DFT results

| crystal | functional | log₁₀ of the valence-band hole concentration in cm⁻³ | acceptor level above the valence band maximum [eV] | thermodynamic supersaturation [eV] |
|---|---|---|---|---|
| Si:B ([B] = 10^20.1 cm⁻³) grown at 1000 °C | VASP (PBEsol with hybrid band edges) | 20.10 | 0.0274 | 0.266 |